Compound & Case & Functional & Remark & Result \\
\hline
cleavage of the Si–N bond by aqueous H$_2$F$_3$⁻ in the Si(CH$_3$)(OH)$_2$-NHSiH$_3$ cluster model of SiCN & explicit solvation by 3 further H2O, 1 mol dm⁻³ etchant, by an associative mechanism & ωB97M-V/C-PCM//B3LYP-D4 & this method missed its lab check; ωB97M-V's Si-N barriers are far below those from measured etch rates & Gibbs energy barrier at 25 °C (largest rise from the reactants or any minimum reached first) 66.9 kJ/mol; log10 of the Eyring rate per bond in s⁻¹ (25 °C, 1 mol/L of etchant) 1.1 \\
the aqueous cleavage of the Ga-N bond of Ga(OH)F(H2O)-NHGa(OH)2(H2O) (a cluster model of GaN) by H2O2 (keeping its O-O bond) & 3 further explicit waters, etchant at 1 mol/L, a path on which the metal first binds the new group & ωB97M-V/SMD//B3LYP-D4 & this method missed its lab check; the metal has fewer neighbors than in many solids, so may react far more easily than its film; the metal may hold too few waters; ωB97M-V's barriers on metals are below measured ones; forms with a further bridge, which can be much lower, were left out & Gibbs energy barrier at 25 °C (largest rise from the reactants or any minimum reached first) 67.3 kJ/mol; log10 of the Eyring rate per bond in s⁻¹ (25 °C, 1 mol/L of etchant) 1.0 \\
the aqueous cleavage of the Ge-O bond of GeF3-OGe(OH)3 (a cluster model of GeO2) by HF2⁻ & 3 further explicit waters, etchant at 1 mol/L, an alternative to the lowest path found, associative path & r2SCAN-D4/SMD//B3LYP-D4 & this method missed its lab check; rough, as a constrained structure stands in for a saddle & Gibbs energy barrier at 25 °C (largest rise from the reactants or any minimum reached first) 56.3 kJ/mol \\
cleavage of the Si–O bond by aqueous HF$_2$⁻ in the Si(OSiH$_3$)(OH)$_2$-OSiH$_3$ cluster model of SiO$_2$ & 4 additional explicit waters, etchant concentration 1 mol/L, associative mechanism, alternative to the lowest-energy path located & PBE0-D3(BJ)/SMD//B3LYP-D4 & this method missed its lab check & Gibbs energy barrier at 25 °C (largest rise from the reactants or any minimum reached first) 61.4 kJ/mol \\
neutral aqueous hydrolysis of Y(OH)$_2$(H$_2$O)–OY(OH)$_2$(H$_2$O) (a cluster mimicking Y$_2$O$_3$) at the Y–O bond & microsolvated by 3 additional waters, hydrolysis in pure water & ωB97M-V/C-PCM//B3LYP-D4 & this method missed its lab check; the metal has fewer neighbors than in many solids, so may react far more easily than its film; the metal may hold too few waters; ωB97M-V's barriers on metals are below measured ones; forms with a further bridge, which can be much lower, were left out & Gibbs energy barrier at 25 °C (largest rise from the reactants or any minimum reached first) 50.1 kJ/mol; log10 of the Eyring rate per bond in s⁻¹ (25 °C, in pure water) 4.0 \\
cleavage of the W–O bond by aqueous HF$_2$⁻ in the WO$_2$(OH)-OWO$_2$OH cluster model of WO$_3$ & explicit solvation by 2 further H2O, 1 mol dm⁻³ etchant, mechanism in which the metal first coordinates the new ligand & r2SCAN-D4/SMD//B3LYP-D4 & this method missed its lab check; rough, as its top isn't a saddle; the metal has fewer neighbors than in many solids, so may react far more easily than its film; the metal may hold too few waters; ωB97M-V's barriers on metals are below measured ones; forms with a further bridge, which can be much lower, were left out & Gibbs energy barrier at 25 °C (largest rise from the reactants or any minimum reached first) 39.2 kJ/mol; log10 of the Eyring rate per bond in s⁻¹ (25 °C, 1 mol/L of etchant) 5.9 \\
Si–O bond-breaking reaction of the HF$_2$⁻ anion with the silylated oxide or low-κ film model cluster Si(OH)$_3$-OSi(CH$_3$)$_3$ in water & explicit solvation by 3 further H2O, 1 mol dm⁻³ etchant, by an associative mechanism & PBE0-D3(BJ)/SMD//B3LYP-D4 & this method missed its lab check & Gibbs energy barrier at 25 °C (largest rise from the reactants or any minimum reached first) 90.8 kJ/mol; log10 of the Eyring rate per bond in s⁻¹ (25 °C, 1 mol/L of etchant) -3.1 \\
Si–Ge bond-breaking reaction in the etching of SiGe by aqueous HF$_2$⁻ with NH$_4$⁺, modeled by the SiH$_3$-GeH$_3$ cluster & 3 extra explicit H2O, [preassociated etchant] = 1 M, associative alternative to the lowest-energy path found & r2SCAN-D4/SMD//B3LYP-D4 & this method missed its lab check; ωB97M-V's barriers for Ge and SiGe are far above those from measured etch rates & Gibbs energy barrier at 25 °C (largest rise from the reactants or any minimum reached first) 80.6 kJ/mol \\
aqueous oxidation of the Si-P bond of SiH2(OH)-PH2 (a cluster model of phosphorus-doped silicon) by H2O2 with HF & 3 additional explicit waters, 1 M preassociated etchant, alternative (not the lowest) path, multistep oxidation & LC-ωPBE-D3(BJ)/SMD//B3LYP-D4 & this method missed its lab check & Gibbs energy barrier at 25 °C (largest rise from the reactants or any minimum reached first) 127.8 kJ/mol \\
aqueous cleavage of the Si-C bond of SiF$_3$-CH$_2$NH$_2$ (a cluster model of a low-k film, as made or after a plasma) by acid hydrolysis with H$_3$O⁺ & explicit solvation by 3 further H2O, 1 mol dm⁻³ etchant, by an associative mechanism & DLPNO-CCSD(T)/CBS//B3LYP-D4 plus ωB97M-V/SMD solvation & this method missed its lab check & Gibbs energy barrier at 25 °C (largest rise from the reactants or any minimum reached first, even off the path) 133.5 kJ/mol; log10 of the Eyring rate per bond in s⁻¹ (25 °C, 1 mol/L of etchant) -10.6 \\
aqueous Si-N scission with HF as the etching species (SiF$_3$-N(CH$_3$)SiH$_3$ cluster for SiCN) & explicit solvation by 3 further H2O, 1 mol dm⁻³ etchant, by an associative mechanism & r2SCAN-D4/SMD//B3LYP-D4 & this method missed its lab check; ωB97M-V's Si-N barriers are far below those from measured etch rates & Gibbs energy barrier at 25 °C (largest rise from the reactants or any minimum reached first) 42.9 kJ/mol; log10 of the Eyring rate per bond in s⁻¹ (25 °C, 1 mol/L of etchant) 5.3 \\
the aqueous cleavage of the Si-O bond of SiF3-OSiH3 (a cluster model of SiO2) by HF & 6 further explicit waters, etchant at 1 mol/L, associative path & LC-ωPBE-D3(BJ)/SMD//B3LYP-D4 & this method missed its lab check; rough, as its top isn't a saddle & Gibbs energy barrier at 25 °C (largest rise from the reactants or any minimum reached first) 34.1 kJ/mol; log10 of the Eyring rate per bond in s⁻¹ (25 °C, 1 mol/L of etchant) 6.8 \\
the aqueous cleavage of the Ge-N bond of GeF3-NHGe(OH)3 (a cluster model of the oxidised surface of a nitride of Ge) by HCl & 3 further explicit waters, etchant at 1 mol/L, its parts already together, an alternative to the lowest path found, associative path & ωB97M-V/SMD//B3LYP-D4 & this method missed its lab check; rough, as a constrained structure stands in for a saddle & Gibbs energy barrier at 25 °C (largest rise from the reactants or any minimum reached first) 52.0 kJ/mol \\
Ge-Ge bond cleavage by HF in the germanium cluster model Ge(GeH$_3$)(OH)$_2$-GeH$_3$ in water & reactants plus 2 explicit H2O, etchant conc. 1 M, direct non-adduct route & LC-ωPBE-D3(BJ)/SMD//B3LYP-D4 & this method missed its lab check; ωB97M-V's barriers for Ge and SiGe are far above those from measured etch rates & Gibbs energy barrier at 25 °C (largest rise from the reactants or any minimum reached first) 157.1 kJ/mol; log10 of the Eyring rate per bond in s⁻¹ (25 °C, 1 mol/L of etchant) -14.7 \\
Ge–Si oxidation by ClO⁻(aq) in SiGe modeled as the GeH$_2$(OH)-SiH$_3$ cluster & 3 additional explicit water molecules, 1 M etchant, stepwise oxidation, alternative to the lowest pathway found & DLPNO-CCSD(T)/CBS//B3LYP-D4 plus ωB97M-V/SMD solvation & this method missed its lab check; only the oxidant's O transfer was searched, and its Cl transfer may be much faster; ωB97M-V's barriers for Ge and SiGe are far above those from measured etch rates & Gibbs energy barrier at 25 °C (largest rise from the reactants or any minimum reached first) 48.2 kJ/mol \\
the aqueous cleavage of the Si-N bond of Si(SiH3)(NH2)2-NHSiH3 (a cluster model of silicon-rich nitride) by HF with H3O⁺ & 3 further explicit waters, etchant at 1 mol/L, its parts already together, associative path & r2SCAN-D4/SMD//B3LYP-D4 & this method missed its lab check; probably overstates the barrier, as another protonated group would leave first; ωB97M-V's Si-N barriers are far below those from measured etch rates & Gibbs energy barrier at 25 °C (largest rise from the reactants or any minimum reached first, even off the path) 36.4 kJ/mol; log10 of the Eyring rate per bond in s⁻¹ (25 °C, 1 mol/L of preassociated etchant) 6.4 \\
In(OH)$_2$(H$_2$O)-AsH$_2$ + Cl$_2$ reaction in water (In–As bond oxidation, cluster model of InAs) & 3 additional explicit water molecules, 1 M etchant, stepwise oxidation, alternative to the lowest pathway found & LC-ωPBE-D3(BJ)/SMD//B3LYP-D4 & this method missed its lab check; rough, as a constrained structure stands in for a saddle; the metal has fewer neighbors than in many solids, so may react far more easily than its film; the metal may hold too few waters; ωB97M-V's barriers on metals are below measured ones & Gibbs energy barrier at 25 °C (largest rise from the reactants or any minimum reached first) 13.7 kJ/mol \\
cleavage of the Ge–Si bond by aqueous OH⁻ in the GeH$_2$(SiH$_3$)-SiH$_3$ cluster model of SiGe & reactants plus 4 explicit H2O, etchant conc. 1 M, direct non-adduct route & PBE0-D3(BJ)/SMD//B3LYP-D4 & this method missed its lab check; ωB97M-V's barriers for Ge and SiGe are far above those from measured etch rates & Gibbs energy barrier at 25 °C (largest rise from the reactants or any minimum reached first) 122.9 kJ/mol; log10 of the Eyring rate per bond in s⁻¹ (25 °C, 1 mol/L of etchant) -8.7 \\
wet-etch reaction in which liquid water breaks the Si-Si bond of silicon modeled as a SiH$_2$(SiH$_3$)-SiH$_3$ cluster & model with 2 extra explicit waters, reacting directly in pure water without forming an adduct & LC-ωPBE-D3(BJ)/SMD//B3LYP-D4 & this method missed its lab check & Gibbs energy barrier at 25 °C (largest rise from the reactants or any minimum reached first) 163.8 kJ/mol; log10 of the Eyring rate per bond in s⁻¹ (25 °C, in pure water) -15.9 \\
the aqueous oxidation of the Si-H bond of SiH(SiH3)2-H (a cluster model of silicon) by H2O2 & 4 further explicit waters, etchant at 1 mol/L, multistep oxidation & LC-ωPBE-D3(BJ)/SMD//B3LYP-D4 & this method missed its lab check & Gibbs energy barrier at 25 °C (largest rise from the reactants or any minimum reached first) 164.9 kJ/mol; log10 of the Eyring rate per bond in s⁻¹ (25 °C, 1 mol/L of etchant) -16.1 \\
aqueous cleavage of the Si-O bond of Si(OH)2-O in the ring Si(OH)2O(SiH2O)3 (a cluster model of SiO2) by HF with H3PO4 & explicit solvation by 3 extra waters, 1 molar etchant in preassociated form, associative channel & ωB97M-V/C-PCM//B3LYP-D4 & this method missed its lab check & Gibbs energy barrier at 25 °C (largest rise from the reactants or any minimum reached first) 65.5 kJ/mol; log10 of the Eyring rate per bond in s⁻¹ (25 °C, 1 mol/L of preassociated etchant) 1.3 \\
H$_3$PO$_4$-assisted Si-N hydrolysis step in aqueous etching of SiCN (modeled by the Si(OH)$_3$-N(CH$_3$)SiH$_3$ cluster) & explicit solvation by 3 further H2O, 1 mol dm⁻³ etchant, by an associative mechanism & r2SCAN-D4/SMD//B3LYP-D4 & this method missed its lab check; another of the molecules may react from a side branch more easily; ωB97M-V's Si-N barriers are far below those from measured etch rates & Gibbs energy barrier at 25 °C (largest rise from the reactants or any minimum reached first) 27.2 kJ/mol; log10 of the Eyring rate per bond in s⁻¹ (25 °C, 1 mol/L of etchant) 8.0 \\
Si-H bond cleavage in Si(SiH$_3$)(SnH$_3$)(OH)-H (SiGeSn cluster model) by aqueous HF$_2$⁻ & explicit solvation by 3 further H2O, 1 mol dm⁻³ etchant, by an associative mechanism & PBE0-D3(BJ)/SMD//B3LYP-D4 & this method missed its lab check & Gibbs energy barrier at 25 °C (largest rise from the reactants or any minimum reached first) 62.7 kJ/mol; log10 of the Eyring rate per bond in s⁻¹ (25 °C, 1 mol/L of etchant) 1.8 \\
H$_3$O⁺-assisted hydrolysis of SiF$_3$–OSi(OH)$_3$ (a cluster mimicking SiO$_2$) at the Si–O bond in water & explicit solvation by 2 further H2O, 1 mol dm⁻³ etchant, by an associative mechanism & PBE0-D3(BJ)/SMD//B3LYP-D4 & this method missed its lab check; probably too high, as the hydronium must stay beside the bond & Gibbs energy barrier at 25 °C (largest rise from the reactants or any minimum reached first) 78.8 kJ/mol; log10 of the Eyring rate per bond in s⁻¹ (25 °C, 1 mol/L of etchant) -1.0 \\
H$_2$F$_3$⁻-mediated cleavage of the Si-O bond of Si(OH)F$_2$-OH in water & 3 additional explicit waters, etchant concentration 1 mol/L, associative mechanism, alternative to the lowest-energy path located & ωB97M-V/SMD//B3LYP-D4 & this method missed its lab check & Gibbs energy barrier at 25 °C (largest rise from the reactants or any minimum reached first) 30.9 kJ/mol \\
the aqueous cleavage of the Si-Si bond of SiF3-SiH2OH (a cluster model of silicon) by water & 3 further explicit waters, in pure water, associative path & ωB97M-V/C-PCM//B3LYP-D4 & this method missed its lab check & Gibbs energy barrier at 25 °C (largest rise from the reactants or any minimum reached first) 88.2 kJ/mol; log10 of the Eyring rate per bond in s⁻¹ (25 °C, in pure water) -2.7 \\
aqueous Al-Sb scission with H$_3$PO$_4$ as the etching species (Al(OH)$_2$(H$_2$O)-SbH$_2$ cluster for AlSb) & explicit solvation by 3 further H2O, 1 mol dm⁻³ etchant, mechanism in which the metal first coordinates the new ligand & ωB97M-V/C-PCM//B3LYP-D4 & this method missed its lab check; the metal has fewer neighbors than in many solids, so may react far more easily than its film; the metal may hold too few waters; ωB97M-V's barriers on metals are below measured ones & Gibbs energy barrier at 25 °C (largest rise from the reactants or any minimum reached first) 31.2 kJ/mol; log10 of the Eyring rate per bond in s⁻¹ (25 °C, 1 mol/L of etchant) 7.3 \\
the aqueous cleavage of the Si-H bond of Si-H at a corner of a ten-atom cage cut from silicon and capped with H, as on a (111) face (a cluster model of silicon) by OH⁻ with N(CH3)4⁺ & 3 further explicit waters, etchant at 1 mol/L, its parts already together, associative path & r2SCAN-D4/SMD//B3LYP-D4 & this method missed its lab check & Gibbs energy barrier at 25 °C (largest rise from the reactants or any minimum reached first) 69.5 kJ/mol; log10 of the Eyring rate per bond in s⁻¹ (25 °C, 1 mol/L of preassociated etchant) 0.6 \\
Cd(OH)(H$_2$O)$_2$-SeH + Br$_2$ reaction in water (Cd–Se bond oxidation, cluster model of CdSe) & reactants plus 3 explicit H2O, etchant conc. 1 M, multistep oxidative route & PBE0-D3(BJ)/SMD//B3LYP-D4 & this method missed its lab check; rough, as its top isn't a saddle; the metal has fewer neighbors than in many solids, so may react far more easily than its film; the metal may hold too few waters; ωB97M-V's barriers on metals are below measured ones & Gibbs energy barrier at 25 °C (largest rise from the reactants or any minimum reached first) 14.0 kJ/mol; log10 of the Eyring rate per bond in s⁻¹ (25 °C, 1 mol/L of etchant) 10.3 \\
the aqueous cleavage of the Si-Si bond of SiF3-SiH2PH2 (a cluster model of phosphorus-doped silicon) by water & 3 further explicit waters, in pure water, associative path & ωB97M-V/SMD//B3LYP-D4 & this method missed its lab check & Gibbs energy barrier at 25 °C (largest rise from the reactants or any minimum reached first) 90.4 kJ/mol; log10 of the Eyring rate per bond in s⁻¹ (25 °C, in pure water) -3.0 \\
reaction of H$_2$O$_2$ with Zr(OH)F$_2$–OZr(OH)$_3$ (model compound for ZrO$_2$) in water that cleaves the Zr–O linkage but not the reagent's O–O bond & explicit solvation by 3 further H2O, 1 mol dm⁻³ etchant, mechanism in which the metal first coordinates the new ligand & PBE0-D3(BJ)/SMD//B3LYP-D4 & this method missed its lab check; the metal has fewer neighbors than in many solids, so may react far more easily than its film; the metal may hold too few waters; ωB97M-V's barriers on metals are below measured ones; forms with a further bridge, which can be much lower, were left out & Gibbs energy barrier at 25 °C (largest rise from the reactants or any minimum reached first) 59.2 kJ/mol; log10 of the Eyring rate per bond in s⁻¹ (25 °C, 1 mol/L of etchant) 2.4 \\
cleavage of the Si–O bond by aqueous HF$_2$⁻ in the Si(OH)$_2$F-OSi(OH)$_3$ cluster model of SiO$_2$ & explicit solvation by 4 further H2O, 1 mol dm⁻³ etchant, by an associative mechanism & PBE0-D3(BJ)/SMD//B3LYP-D4 & this method missed its lab check; the vibrations don't confirm a saddle & Gibbs energy barrier at 25 °C (largest rise from the reactants or any minimum reached first) 48.2 kJ/mol; log10 of the Eyring rate per bond in s⁻¹ (25 °C, 1 mol/L of etchant) 4.3 \\